First-principles data

With DFT (PBE), we obtain for LiMg2Ag (space group No. 225) a N(E) within ~0.2 eV of E_F of 0.343 states/eV per atom, an avg. Fermi velocity v_F of 10.37 10⁵ m/s, an isotropic shear modulus μ (Hill approximation) of 25.87 GPa, an isotropic Young's modulus in the Voigt–Reuss–Hill (VRH) scheme of 65.32 GPa, an elastic constant C11 of 62.09 GPa and an elastic constant C12 of 37.65 GPa.
With r2SCAN meta-GGA, we obtain for BaAg2SnS4 (space group No. 23) (+0.5% biaxial strain in the (001) plane) a maximum distance from S to its first-shell neighbors of 2.464 Å.
With HSE06@PBE, we obtain for ordered In0.5Ga0.25Al0.25As0.5P0.5 (space group No. 25) (+1.5% shear strain between [100] and [010]) a computed direct band gap of 1.624 eV.
Calculations on KTl2NiF6 (space group No. 12) with r2SCAN meta-GGA yield a net magnetic moment μ of 0.1 μB/atom.
Calculations on ordered In0.5Ga0.5Se0.75Te0.25 (space group No. 156) with PET-MAD-S 1.6+D3(BJ) (machine-learned potential) yield a volume of 28 Å3/atom.
With DFT-LDA, we obtain for PbHgSSe (space group No. 160) (on the lattice of CdHgSSe) (remark: doubtful: a control may not isolate what it is meant to, or may not be quite as described) an average nearest-neighbor distance of 2.623 Å and a mean distance between the lead site and the 4 closest atoms of 2.859 Å.
With HSE06@PBE, we obtain for LaY5O9 (space group No. 8) (+1.6% biaxial strain in the (001) plane, other dimensions held) a computed direct band gap of 5.721 eV.
Calculations on K2TaVO6 (space group P4/mmm) (on the lattice of K2TaNbO6) with DFT (PBE) (remark: without LO-TO splitting) yield a highest optical phonon frequency at Γ of 629 1/cm.
Calculations on YBiAl2O6 (space group I-42m) with MACE-MPA-0+D3(BJ) (machine-learned potential) yield an E_form of -2.9 eV atom⁻¹.
Calculations on příbramite (CuSbSe2) (space group Pnma) (-1.5% biaxial strain in the (001) plane) with GLLB-SC yield an electron effective mass m* of 0.48 m_e.
Calculations on ferroelectric LiNbO3 with DFT (PBEsol) yield a computed bandgap energy of 3.5 eV. In experiments on it, the optical gap is 3.8 eV (single crystal, onset of fundamental absorption, approximate).
With DFT (PBE), we obtain for antiperovskite Sc3InC a volume of 19 Å3/atom.
Calculations on H2ZnSO5 (space group No. 2) (-2.4% biaxial strain in the (100) plane) with mBJ yield a computed direct band gap of 7.316 eV.
Calculations on Mn3Pd (space group No. 25) with r2SCAN meta-GGA (remark: doubtful: it includes the strain energy of another functional's geometry) yield an E_form of 0.5 eV atom⁻¹.
Calculations on In2GaP3 (space group I-4m2) (-3% biaxial strain in the (110) plane) with HSE06@PBE yield a computed direct band gap of 1.619 eV.
With mBJ, we obtain for NaBaZrBiO6 (space group P4/nmm) a computed bandgap energy of 2.5 eV.
With r2SCAN meta-GGA, we obtain for Ti2Fe4SnC (space group P4/mmm) (remark: doubtful) a N(E) within ~0.2 eV of E_F of 0.131 states/eV per atom.
Calculations on Pb3C5 (space group P3m1) with DFT-LDA yield a N(E) within ~0.2 eV of E_F of 0.305 states/eV per atom.
Calculations on SrGeMoO6 (space group No. 149) (-1.5% biaxial strain in the (11-20) plane) with DFT (PBE) yield a cell length a of 5.111 Å, a c of 5.324 Å, a calculated density of 4.790 g/cc, an average nearest-neighbor distance of 1.982 Å, a shortest Mo nearest-neighbour distance of 1.914 Å and a maximum distance from Mo to its first-shell neighbors of 1.944 Å.
Calculations on HfNb3S8 (space group No. 65) with DFT (PBEsol) yield a N(E) within ~0.4 eV of E_F of 0.517 states/eV per atom.
With DFT (PBEsol), we obtain for CrMoN2 (space group No. 156) (on the lattice of WMoN2) a N(E) within ~0.2 eV of E_F of 0.416 states/eV per atom and a spin polarization around the Fermi energy of 13.53 %.
Calculations on Cs2InBiF6 (space group No. 225) with HSE06 hybrid DFT yield a computed bandgap energy of 2.7 eV.
Calculations on LaFeGa2O6 (space group No. 121) with DFT (PBEsol) yield a calculated density of 6.636 g/cc, an average nearest-neighbor distance of 2.012 Å, a cell length a of 5.347 Å, a c of 7.532 Å and a mean distance between the gallium site and the 6 closest atoms of 1.962 Å.
With PET-OMat-S (machine-learned potential), we obtain for In3AlGa2P6 (space group P31m) an isotropic shear modulus μ (Hill approximation) of 37.57 GPa, an isotropic Young's modulus in the Voigt–Reuss–Hill (VRH) scheme of 94.89 GPa, an elastic constant C11 of 118.1 GPa, an elastic constant C12 of 46.05 GPa, an elastic constant C13 of 31.51 GPa and an elastic constant C33 of 146.3 GPa.
Calculations on β1-NiZn (+3% uniaxial strain along [100], other dimensions held) with DFT-LDA yield a computed bandgap energy of 0.0 eV.
With DFT (PBE), we obtain for a sheet of VSSe (-0.5% biaxial strain in its plane) a frequency of the lowest Γ-point optical mode (negative values denote imaginary frequencies) of 153.4 1/cm.
With rVV10, we obtain for Cd2FeClBr5 (space group P3m1) (-0.75% biaxial strain in the (0001) plane) a net magnetic moment μ of 0.4 μB/atom.
Calculations on ordered Ca0.5Ba0.5TiO3 (space group No. 99) with r2SCAN meta-GGA (remark: doubtful: it includes the strain energy of another functional's geometry) yield an E_form of -3.4 eV atom⁻¹.
Calculations on Cs2Pt3S2Se2 (space group No. 42) with SevenNet-l3i5 (machine-learned potential) yield a volume of 30 Å3/atom.
With EAM (force field), we obtain for CoNi3 (space group No. 166) (+1.5% biaxial strain in the (0001) plane) a volume of 11 Å3/atom.
Calculations on La4HfZr2O12 (space group No. 148) (+1% uniaxial strain along [11-20]) with DFT (PBEsol) yield an electron effective mass m* of 1.36 m_e.
Calculations on ScPb2NbO6 (space group No. 38) with DFT (PBE) yield a calculated density of 7.503 g/cc, an average nearest-neighbor distance of 2.042 Å, a cell length a of 8.105 Å, a b of 5.883 Å, a c of 6.018 Å and a mean distance between the niobium site and the 4 closest atoms of 1.915 Å.